Simulation summary

Within r2SCAN on HSE06 geometries, a complex of a silicon vacancy and silicon-site phosphorus in 3C-silicon carbide (F-43m) (3C polytype, charge 0, spin 3/2, about Cs symmetry, nucleus: P with 4 C at 1.75 to 1.84 Å, part of the defect, 4.91 Å from the atom with the most spin) is found to have a net spin on the atom (in its Voronoi cell) of 0.007 electrons.
A complex of a hafnium vacancy and hafnium-site tungsten in monoclinic hafnium dioxide (P2_1/c) (charge -1, spin 1/2, about C1 symmetry, nucleus: Hf with 7 O at 2.04 to 2.24 Å, 2.22 Å from the atom with the most spin) was studied in DD-PBE0 on HSE06 geometries (remark: this charge is never the stable one), where its net spin on the atom (in its Voronoi cell) equals -0.009 electrons.
Within HSE, Al on Zr's site next to W on Hf's site in HfZrO4 (Pc) (polar orthorhombic phase, Hf and Zr in alternate (001) planes, charge 0, spin 1/2, about C1 symmetry, nucleus: Hf with 7 O at 2.03 to 2.35 Å, 3.51 Å from the atom with the most spin) is found to have a net spin on the atom (in its Voronoi cell) of 0.003 electrons and a net d spin on the atom (in its PAW sphere) of 0.002 electrons.
Within DD-PBE0 on HSE06 geometries, a complex of an oxygen vacancy and zirconium-site gallium in baddeleyite (zirconium oxide) (charge +2, spin 1/2, on the O site with 3 Zr at a mean 2.09 Å, about C1 symmetry, nucleus: Ga with 5 O at 1.92 to 2.03 Å, part of the defect, 1.97 Å from the atom with the most spin) is found to have a net spin on the atom (in its Voronoi cell) of -0.009 electrons.
A complex of an oxygen interstitial defect and a substitutional tellurium atom in diamond cubic silicon (charge +1, spin 1/2, about Cs symmetry, nucleus: Si with 4 Si at 2.35 to 2.36 Å, 5.75 Å from the atom with the most spin, mean of 2 alike, the higher in isotropic coupling's size of 2 such) was studied in PBEsol on HSE06 geometries (remark: probably depends on the cell's size), where its net spin on the atom (in its Voronoi cell) equals 0.006 electrons.